Computed values

[rev-vdW-DF2] GeBiSbS4 in #160: ΔE_f = -0.39 eV per atom